First-principles data

Task: estimate the SG4 result for an ultrathin sheet of Mo4S10Ta (space group Cm, No. 8) (1 monolayer).
Answer: DOS near E_F (about ±0.2 eV) 0.246 states/eV per atom

Task: estimate the BEEF-vdW result for indium at the magnesium position (14-fold site) in AlMg5Pd (space group P4/mmm, No. 123) (1 out of 20) (remark: doubtful: it includes the strain energy of another functional's geometry).
Answer: substitutional energy 0.17 eV

Task: estimate the N12 result for Ba2Sr2O3 (space group Cmm2).
Answer: E_f -2.04 eV atom⁻¹

Q: What does SevenNet-l3i5 (machine-learned potential) give for Nb substituting for Ti in TiNi2Te3 (space group P21/m) (1 in 4) (remark: doubtful: it includes the strain energy of another functional's geometry)?
A: The substitutional energy is 0.65 eV.